DFT results

(110) tetragonal HfAg₄Zn₅ surface [P4/mmm], 8.7 Å film / PBEsol / γ_surf: 1.26 J/m2
(100) orthorhombic ordered Ga₀.₆Al₀.₄P surface [Imm2], 5.8 Å film / PBEsol / γ_surf: 0.99 J/m2